formula & space group & case & theory & isotropic ¹⁴N hfcc [MHz] & nitrogen-14 anisotropic hyperfine parameter (A∥ − a)/2 [MHz] & ¹⁴N quadrupole coupling constant e²qQ/h [MHz] & asymmetry of the EFG tensor & spin density integrated over the atom's Voronoi cell [electrons] & s contribution to the site's PAW-sphere spin magnetisation [electrons] \\
\hline
beta-Si3N4 & P6_3/m & V_N defect, charge -2, spin 1/2, on the N site with 3 Si at a mean 1.74 Å, about Cs symmetry, nucleus: N with 3 Si at 1.70 to 1.83 Å, 1.83 Å from the atom with the most spin & DFT-HSE06 & 43.7 & 2.30 & -2.41 & 0.38 & 0.062 & 0.014 \\